Simulation summary

Crystal; System; Method; Remark; Distance of closest approach at 1 eV [Å]; Distance of closest approach at 3 eV [Å]; Distance of closest approach at 10 eV [Å]; Distance of closest approach at 30 eV [Å]; Distance of closest approach at 100 eV [Å]; Distance of closest approach at 300 eV [Å]
Kr–Kr pair (neutral atoms, isolated); lowest state found, head-on (180° c.m. scattering), c.m. energies; scalar-relativistic PBE0; the same calculation in r2SCAN missed its lab check on noble gases' repulsion below 80 eV; 2.671; 2.334; 1.941; 1.562; 1.171; 0.875